DFT results

Within r2SCAN+rVV10, a free-standing HfO$_2$ slab (parent phase: tetragonal P42/nmc, orientation: (101), cation layers: 5) (bare slab, Miller indices for a 3.6 × 3.6 × 5.2 Å cell) (remark: this method missed its lab check; it may have no barrier to the lower form; only metastable) is found to have a change from the bulk in the spacing between cation layers 1 and 2 (counted from the surface, mean of both faces) of -1.9 % and a change from the bulk in the spacing between cation layers 2 and 3 (counted from the surface, mean of both faces) of -0.2 %. Within r2SCAN+rVV10, a free-standing (110) film of 6 cation layers cut from tetragonal (P42/nmc) ZrO2 (indexed on a 3.6 × 3.6 × 5.2 Å cell, 1×2 cell, bare, held to its symmetry) (remark: this method missed its lab check; keeps its phase only while its symmetry is held) is found to have a change from the bulk in the spacing between cation layers 1 and 2 (counted from the surface, mean of both faces) of -3.4 %, a change from the bulk in the spacing between cation layers 2 and 3 (counted from the surface, mean of both faces) of 2.2 % and a change from the bulk in the spacing between cation layers 3 and 4 (counted from the surface, mean of both faces) of 0.0 %.